DFT results

gaseous GeH2(NH2)⁺, singlet, cation of: amidodihydridogermanium
functional: ωB97X-D3(BJ)
charge on the Ge atom from Hirshfeld population analysis (HPA): 0.76 e
Hirshfeld net atomic charge of each hydrogen atom bonded only to the central germanium atom: 0.04 e
q_Hirshfeld(NH2 ligand): 0.15 e